Calculated properties

r2SCAN+rVV10 run on La6As3P2S in C2/m finished: C11 = 170 GPa, C12 = 28.9 GPa, C13 = 32.4 GPa, C22 = 135 GPa, C23 = 66.4 GPa, C33 = 130 GPa
r²SCAN run on Cd3Ir2H12 in P1 finished: C44 = 7.4 GPa, C55 = 11.7 GPa, C66 = 15.4 GPa, C14 = 9.1 GPa, C15 = 5.3 GPa, C16 = 0.0 GPa
r2SCAN+rVV10 run on Sc5Se8 in C2/m finished: C11 = 68.0 GPa, C12 = 36.3 GPa, C13 = 35.0 GPa, C22 = 82.2 GPa, C23 = 33.3 GPa, C33 = 86.8 GPa
r²SCAN run on AuPd2Sc2 in P4/mbm (remark: elastically unstable) finished: C11 = 141 GPa, C12 = 145 GPa, C13 = 92.0 GPa, C33 = 149 GPa, C44 = 42.2 GPa, C66 = 40.2 GPa
r²SCAN run on Ni2YGeP in I4mm finished: C11 = 246 GPa, C12 = 66.4 GPa, C13 = 107 GPa, C33 = 224 GPa, C44 = 89.3 GPa, C66 = 58.1 GPa
r²SCAN run on Ga2CuY2 in C2/m finished: C44 = 58.1 GPa, C55 = 48.0 GPa, C66 = 52.3 GPa, C15 = 0.0 GPa, C25 = 6.7 GPa, C35 = 1.2 GPa
r²SCAN run on BaCu2F6 in P21/m finished: C46 = 9.3 GPa
r2SCAN+rVV10 run on C12H18N4O6U in P-1 finished: C44 = 3.6 GPa, C55 = 13.3 GPa, C66 = 4.3 GPa, C14 = 2.1 GPa, C15 = 3.0 GPa, C16 = -1.3 GPa